Calculations on a chlorine substitutional on selenium in chalcopyrite AgGaSe$_{2}$ (1 in 16) with DFT (r2SCAN) yield an a of 6.021 Å, a c of 11.15 Å, an avg. dopant–NN distance (4 neighbors) of 2.743 Å and a volumetric strain based on volume per atom of 1.526 %.
Calculations on YAgSSe in P2$_{1}$, monoclinic with DFT (PBEsol) yield an a of 4.175 Å, a b lattice parameter of 6.525 Å and a c of 6.524 Å.
With DFT (r2SCAN), we obtain for Al$_{7}$SiP$_{6}$As$_{2}$ in Imm2, orthorhombic (middle pair) an a of 7.828 Å, a b lattice parameter of 7.836 Å, a c of 21.70 Å and a shortest Si–Si distance of 5.363 Å.
Calculations on Ti$_{2}$Mo$_{2}$S$_{7}$Te in P3m1, trigonal with r2SCAN+D3(BJ) yield an a of 3.254 Å and a c of 25.15 Å.
With hybrid DFT (HSE06), we obtain for a two-dimensional structure of Sr$_{2}$CaI$_{6}$ an a of 4.720 Å, a b lattice parameter of 24.60 Å and a thickness between the outermost atoms of 3.604 Å.
With r2SCAN+rVV10, we obtain for Sb substituting for Te (site 2 of 2) in NbWSe3Te in P3m1 (1 in 6) an a of 3.424 Å, a c of 26.68 Å, an avg. dopant–NN distance (3 neighbors) of 2.779 Å and a volumetric strain based on volume per atom of -0.457 %.
Calculations on Ca$_{3}$CuGa$_{3}$Sn$_{2}$ in P$\bar{6}$2m, hexagonal with DFT (r2SCAN) yield an a of 7.261 Å, a c of 4.465 Å, a crystal density of 5.135 g/cm3, a mean nearest-neighbor separation of 2.843 Å and a mean Cu–neighbor distance (9 nearest neighbors) of 2.811 Å.
With DFT (PBEsol), we obtain for Li substituting for Fe (8-fold site) in Fe5Si3 in P63/mcm (5% Li) an a of 6.603 Å, a c of 4.606 Å, an avg. dopant–NN distance (8 neighbors) of 2.330 Å and a volumetric strain based on volume per atom of -0.582 %.
Calculations on LaCo$_{2}$Ga$_{5}$ in Immm, orthorhombic with DFT (r2SCAN) yield an a of 4.009 Å, a b lattice parameter of 6.832 Å, a c of 9.818 Å, a crystal density of 7.477 g/cm3, a mean nearest-neighbor separation of 2.436 Å and a smallest interatomic separation of 2.254 Å.
With DFT (r2SCAN), we obtain for In$_{4}$Al$_{3}$As$_{7}$ in Imm2, orthorhombic an a of 4.183 Å, a b lattice parameter of 29.42 Å and a c of 5.901 Å.
With DFT (r2SCAN), we obtain for Be substituting for Ge in hexagonal-diamond Ge in P63/mmc (6.25% Be) an a of 3.933 Å, a c of 6.587 Å, an avg. dopant–NN distance (4 neighbors) of 2.272 Å and a volumetric strain based on volume per atom of -3.092 %.
Calculations on MnSnSe4 in P2/m with r2SCAN+rVV10 yield an a of 6.401 Å, a b lattice parameter of 3.710 Å, a c of 6.430 Å, a crystal density of 5.615 g/cm3, a mean nearest-neighbor separation of 2.549 Å and a ∠(a, c) of the conventional cell of 108.6 °.
Calculations on Cu substituting for Ag (5-fold site) in Ba2Ag3GaAl4 in P-4m2 (6.67% Cu) with DFT (r2SCAN) yield an a of 4.591 Å, a c of 11.06 Å, an avg. dopant–NN distance (5 neighbors) of 2.522 Å and a volumetric strain based on volume per atom of -0.656 %.
With DFT (r2SCAN), we obtain for a zinc substitutional on magnesium in Ba$_{2}$MgPtO$_{6}$ in Fm$\bar{3}$m, cubic (1 in 4) an a of 8.090 Å, an avg. dopant–NN distance (6 neighbors) of 2.077 Å and a volumetric strain based on volume per atom of 0.138 %.
With DFT (r2SCAN), we obtain for a mercury substitutional on zinc in MgCdZn$_{2}$Te$_{4}$ in Amm2, orthorhombic (1 in 8) an a of 4.472 Å, a b lattice parameter of 8.932 Å, a c of 12.77 Å, an avg. dopant–NN distance (4 neighbors) of 2.837 Å and a volumetric strain based on volume per atom of 1.331 %.
With DFT (PBEsol), we obtain for a phosphorus substitutional on oxygen (site 2 of 2) in PdSO$_{4}$ in C2/c, monoclinic (1 in 32) an a of 7.267 Å, a b lattice parameter of 6.615 Å, a c of 7.517 Å, a mean shortest interatomic distance from the doping site of 2.145 Å and a volumetric strain based on volume per atom of 1.864 %.